Simulation summary

We ran r²SCAN on Mg at the Cu(111)/Ta-terminated rock-salt TaN(111) coincidence interface (A = 0.72 nm² per solute, coincidence lattice of 13:9 surface meshes, azimuthal rotation 13.9°, TaN strained by -2.3% and -2.3%) (remark: this method missed its lab check; an idealized interface, with no sites tried inside the TaN; the partner has distorted; the conductor would break within itself first) and found that its ΔW_sep per solute atom (Rice-Wang), solute on the Cu fracture surface, negative for embrittlement is -0.47 eV and its ΔW_sep per unit area, solute staying with the Cu slab on separation is -0.10 J/m2.
When Mg at the coherent interface of Cu(111) with two sheets of h-BN (one solute atom per 0.66 nm², matched at 1:1 surface cells, rotated by 0°, BN strained by 0.7% and 0.7%) is calculated with rev-vdW-DF2 (remark: the same calculation in r2SCAN missed its lab check; an idealized interface, with no sites tried inside the BN; includes a transfer of charge that parted faces wouldn't have), the Rice-Wang change in work of separation per solute atom, solute on the BN fracture surface (negative if embrittling) is 1.80 eV.
When Co substituting for Al at the Σ5 (210)[001] symmetric tilt grain boundary in CsCl-type NiAl (one solute atom per 0.73 nm²) is calculated with GGA-PBEsol (remark: not checked against measurements), the solute-induced change in the work of separation per solute atom in the Rice-Wang model, lowest-energy site on either fracture surface (negative = embrittling) is 0.52 eV.
We ran r²SCAN on hafnium at the coincidence-lattice interface between Mo(110) and bcc Ta(110) (area per solute 0.63 nm², surface cell ratio 9:8, relative rotation 19.5°, residual Ta strain 1.1% / 1.1%) (remark: this method missed its lab check; an idealized interface, with no sites tried inside the Ta; an atom of the conductor has entered the other material) and found that its ΔW_sep per solute atom (Rice-Wang), solute on the Ta fracture surface, negative for embrittlement is 1.00 eV and its ΔW_sep per unit area, solute staying with the Ta slab on separation is 0.25 J/m2.
When magnesium at the Σ9 (114)[1-10] symmetric tilt grain boundary in fcc iridium (1 solute atom per 1.25 nm²) is calculated with r²SCAN (remark: only its sign was checked against measurements; the parted cell's thin grains changed as it relaxed), the solute-induced change in the work of separation per solute atom in the Rice-Wang model, lowest-energy site on either fracture surface (negative = embrittling) is -0.70 eV and the Δ(2γ_int), solute at its most stable site on either fracture surface is -0.09 J/m2.
When hafnium at the coincidence-lattice interface of molybdenum (110) with the tantalum-terminated (0001) face of WC-type TaN (A = 1.05 nm² per solute, coincidence lattice of 15:14 surface meshes, azimuthal rotation 0.4°, TaN strained by 1.4% and -0.7%) is calculated with r²SCAN (remark: this method missed its lab check; an idealized interface, with no sites tried inside the TaN; the host has moments that may be an artifact), the ΔW_sep per solute atom (Rice-Wang), solute on the Mo fracture surface, negative for embrittlement is -0.80 eV and the ΔW_sep per unit area, solute staying with the Mo slab on separation is -0.12 J/m2.
When Mg solute at the Σ9(114)[1-10] STGB in bcc W (1 solute atom per 0.85 nm²) is calculated with GGA-PBEsol (remark: only its sign in r2SCAN was checked against measurements), the Rice-Wang strengthening energy per solute atom (positive = strengthening, negative = embrittling), solute left at its as-cleaved site is -1.11 eV.
We ran RPBE on Hf segregant at the O-terminated Cu(111)/SiO2(0001) coincidence interface (SiO2 as α-quartz) (A = 0.66 nm² per solute, coincidence lattice of 4:1 surface meshes, azimuthal rotation 0°, SiO2 strained by 2.8% and 2.8%) (remark: the same calculation in r2SCAN missed its lab check; an idealized interface, with no sites tried inside the SiO2; may depend strongly on the coverage; the conductor would break within itself first; the bare oxygen-rich face may have a lower form) and found that its ΔW_sep per solute atom (Rice-Wang), solute on the Cu fracture surface, negative for embrittlement is 3.28 eV.
We ran RPBE on F solute at the coincidence interface between Ru(0001) and Ti(0001) (area per solute 1.01 nm², surface cell ratio 16:13, relative rotation 13.9°, residual Ti strain 2.2% / 2.2%) (remark: the same calculation in r2SCAN missed its lab check; an idealized interface, with no sites tried inside the Ti; a lower structure may exist; a lower, rearranged form isn't counted; the conductor would break within itself first) and found that its ΔW_sep per solute atom (Rice-Wang), solute on the Ru fracture surface, negative for embrittlement is 0.11 eV.
We ran RPBE on interstitial F at the Σ3 (111)[1-10] symmetric tilt grain boundary in fluorite NiSi2 (one solute atom per 0.88 nm²) (remark: not checked against measurements) and found that its solute-induced change in the work of separation per solute atom in the Rice-Wang model, lowest-energy site on either fracture surface (negative = embrittling) is -2.35 eV.
We ran RPBE on Mo substituting for Al at the coincidence interface of NiAl(110) with O-terminated α-quartz SiO2(0001) (one solute atom per 1.74 nm², matched at 15:8 surface cells, rotated by 30°, SiO2 strained by 2.9% and 0.8%) (remark: the same calculation in r2SCAN missed its lab check; an idealized interface, with no sites tried inside the SiO2; the partner has distorted; the conductor would break within itself first; the fracture surfaces are metastable; the bare oxygen-rich face may have a lower form) and found that its Rice-Wang change in work of separation per solute atom, solute on the NiAl fracture surface (negative if embrittling) is 0.10 eV.
When Ru segregant at the O-terminated Cu(111)/α-Al2O3(0001) coincidence interface (A = 0.72 nm² per solute, coincidence lattice of 13:4 surface meshes, azimuthal rotation 13.9°, Al2O3 strained by -4.2% and -4.2%) is calculated with r²SCAN (remark: this method missed its lab check; an idealized interface, with no sites tried inside the Al2O3; the host has moments that may be an artifact; may depend strongly on the coverage; the conductor would break within itself first; the fracture surfaces are metastable; the bare oxygen-rich face may have a lower form), the ΔW_sep per solute atom (Rice-Wang), solute on the Cu fracture surface, negative for embrittlement is 0.98 eV and the ΔW_sep per unit area, solute staying with the Cu slab on separation is 0.22 J/m2.
When W at the Cu(111)‖3C-SiC(111) coincidence interface, SiC being Si-terminated (A = 0.72 nm² per solute, coincidence lattice of 13:9 surface meshes, azimuthal rotation 13.9°, SiC strained by -1.4% and -1.4%) is calculated with RPBE (remark: the same calculation in r2SCAN missed its lab check; an idealized interface, with no sites tried inside the SiC; the conductor would break within itself first; includes a transfer of charge that parted faces wouldn't have), the Rice-Wang change in work of separation per solute atom, solute on the SiC fracture surface (negative if embrittling) is 1.23 eV.
When Mn in place of Cu at the θ-CuAl2(001) (Al-terminated)/TiN(001) coincidence interface (A = 0.72 nm² per solute, coincidence lattice of 1:4 surface meshes, azimuthal rotation 0°, TiN strained by 0.3% and 0.3%) is calculated with RPBE (remark: the same calculation in r2SCAN missed its lab check; an idealized interface, with no sites tried inside the TiN), the Rice-Wang change in work of separation per solute atom, solute on the CuAl2 fracture surface (negative if embrittling) is 0.64 eV.
When Cu substituting for Mo at the coincidence interface of tetragonal MoSi2(110) with N-terminated TiN(111) (A = 0.71 nm² per solute, coincidence lattice of 4:9 surface meshes, azimuthal rotation 0.1°, TiN strained by 0.9% and 0.6%) is calculated with RPBE (remark: the same calculation in r2SCAN missed its lab check; an idealized interface, with no sites tried inside the TiN; the fracture surfaces are metastable), the Rice-Wang change in work of separation per solute atom, solute on the MoSi2 fracture surface (negative if embrittling) is -1.56 eV.
When Y at the coincidence interface of Mo(001) with TiN(001) (one solute atom per 0.79 nm², matched at 8:9 surface cells, rotated by 45°, TiN strained by -0.7% and -0.7%) is calculated with GGA-PBEsol (remark: the same calculation in r2SCAN missed its lab check; an idealized interface, with no sites tried inside the TiN), the ΔW_sep per solute atom (Rice-Wang), solute on the Mo fracture surface, negative for embrittlement is -1.10 eV.
We ran r²SCAN on Ge-doped Σ11 (113)[1-10] symmetric tilt grain boundary in fcc Rh (1 solute atom per 0.84 nm²) (remark: only its sign was checked against measurements) and found that its Rice-Wang strengthening energy per solute atom (positive = strengthening, negative = embrittling), solute left at its as-cleaved site is -0.98 eV and its ΔW_sep (solute at its as-cleaved surface site) is -0.19 J/m2.
We ran GGA-PBEsol on interfacial Ag in the Rh(111)/Ti-TiN(111) coincidence interface (Ti-terminated TiN) (A = 1.00 nm² per solute, coincidence lattice of 16:13 surface meshes, azimuthal rotation 13.9°, TiN strained by -0.4% and -0.4%) (remark: the same calculation in r2SCAN missed its lab check; an idealized interface, with no sites tried inside the TiN; the conductor would break within itself first) and found that its Rice-Wang change in work of separation per solute atom, solute on the TiN fracture surface (negative if embrittling) is -0.95 eV.
When nickel at the coincidence-lattice interface between the (110) face of Mo and the (0001) face of Ru (area per solute 1.05 nm², surface cell ratio 15:16, relative rotation 24.7°, residual Ru strain 3% / 0.9%) is calculated with RPBE (remark: the same calculation in r2SCAN missed its lab check; an idealized interface, with no sites tried inside the Ru), the ΔW_sep per solute atom (Rice-Wang), solute on the Ru fracture surface, negative for embrittlement is 0.45 eV.
We ran RPBE on Mo segregant at the O-terminated Ir(111)/SiO2(0001) coincidence interface (SiO2 as α-quartz) (A = 0.83 nm² per solute, coincidence lattice of 13:4 surface meshes, azimuthal rotation 13.9°, SiO2 strained by -0.4% and -0.4%) (remark: the same calculation in r2SCAN missed its lab check; an idealized interface, with no sites tried inside the SiO2; the partner has distorted; the fracture surfaces are metastable; the bare oxygen-rich face may have a lower form) and found that its ΔW_sep per solute atom (Rice-Wang), solute on the Ir fracture surface, negative for embrittlement is 0.76 eV.
When magnesium substituting for aluminum at the (211) twin boundary in θ-CuAl2 (1 solute atom per 0.74 nm²) is calculated with GGA-PBEsol (remark: not checked against measurements), the solute-induced change in the work of separation per solute atom in the Rice-Wang model, lowest-energy site on either fracture surface (negative = embrittling) is -0.18 eV.
When Ta at the coincidence boundary between Cu (001) and TiN (001) (A = 0.83 nm² per solute, coincidence lattice of 13:9 surface meshes, azimuthal rotation 33.7°, TiN strained by 1.5% and 1.5%) is calculated with RPBE (remark: the same calculation in r2SCAN missed its lab check; an idealized interface, with no sites tried inside the TiN), the ΔW_sep per solute atom (Rice-Wang), solute on the Cu fracture surface, negative for embrittlement is 1.92 eV.
We ran GGA-PBEsol on Al-terminated θ-CuAl2(001)/O-terminated α-quartz SiO2(0001) coincidence interface with W on the Al site (A = 1.08 nm² per solute, coincidence lattice of 3:5 surface meshes, azimuthal rotation 15°, SiO2 strained by 3.5% and -0.4%) (remark: the same calculation in r2SCAN missed its lab check; an idealized interface, with no sites tried inside the SiO2; the partner has distorted; the conductor would break within itself first; the fracture surfaces are metastable; the bare oxygen-rich face may have a lower form) and found that its Rice-Wang change in work of separation per solute atom, solute on the CuAl2 fracture surface (negative if embrittling) is 0.09 eV.
When Co substitution for Si at the (114)[1-10] symmetric tilt GB in C11b-type MoSi2 (1 solute atom per 0.81 nm²) is calculated with r²SCAN (remark: not checked against measurements; the host has moments that may be an artifact; the fracture surfaces are metastable), the Rice-Wang strengthening energy per solute atom (positive = strengthening, negative = embrittling), solute left at its as-cleaved site is 1.83 eV, the ΔW_sep (solute at its as-cleaved surface site) is 0.36 J/m2 and the free-surface segregation energy ΔE_seg^FS in MoSi2, relative to the solute on a substitutional bulk site, with the solute where cleavage leaves it (negative = segregation favored) is -0.86 eV.